First-principles data

## BaCO3 [R3m], element: O, temperature: 1200, vacancies: 2
PET-MAD, by classical dynamics results
remark: an upper limit
log10 O self-diffusivity (or upper limit) in MD simulations with a universal machine-learned force field at T = 1200 K and 2% O-site vacancy concentration: -6.19 cm²/s

## Bi2MoO6 [Aea2], element: O, temperature: 1200, vacancies: 2
PET-MAD, by classical dynamics results
remark: an upper limit
log10 O self-diffusivity (or upper limit) in MD simulations with a universal machine-learned force field at T = 1200 K and 2% O-site vacancy concentration: -6.02 cm²/s
base-10 logarithm of the oxygen ion conductivity (or its upper limit) at 1200 K with 2% vacancies on the oxygen sublattice from molecular dynamics using a universal machine-learning potential: -0.35 S/cm

## La4Ba3O9 [R3], element: O, temperature: 1200, vacancies: 2
PET-MAD, by classical dynamics results
remark: an upper limit
log10 O self-diffusivity (or upper limit) in MD simulations with a universal machine-learned force field at T = 1200 K and 2% O-site vacancy concentration: -6.13 cm²/s
base-10 logarithm of the oxygen ion conductivity (or its upper limit) at 1200 K with 2% vacancies on the oxygen sublattice from molecular dynamics using a universal machine-learning potential: -0.73 S/cm

## rhombohedral CoLaO3, element: O, temperature: 1200, vacancies: 2
PET-MAD, by classical dynamics results
remark: an upper limit
log10 O self-diffusivity (or upper limit) in MD simulations with a universal machine-learned force field at T = 1200 K and 2% O-site vacancy concentration: -8.20 cm²/s
base-10 logarithm of the oxygen ion conductivity (or its upper limit) at 1200 K with 2% vacancies on the oxygen sublattice from molecular dynamics using a universal machine-learning potential: -2.69 S/cm

## orthorhombic perovskite PbSrO3, element: O, temperature: 1200, vacancies: 2
PET-MAD, by classical dynamics results
remark: an upper limit
log10 O self-diffusivity (or upper limit) in MD simulations with a universal machine-learned force field at T = 1200 K and 2% O-site vacancy concentration: -6.14 cm²/s
base-10 logarithm of the oxygen ion conductivity (or its upper limit) at 1200 K with 2% vacancies on the oxygen sublattice from molecular dynamics using a universal machine-learning potential: -0.57 S/cm